Simulation summary

formula & space group & functional & average volume per atom [A^3/atom] \\
\hline
PdNi$_2$Na$_2$Se$_4$ & C2/m, monoclinic & PBEsol & 20.5 \\
AlV & Pmma, orthorhombic & r2SCAN-L & 14.1 \\
AlAuZr & P6$_3$/mmc, hexagonal & r2SCAN & 18.4 \\
Sr$_2$P & Pnnm, orthorhombic & PET-OMat-S (machine-learned potential) & 38.4 \\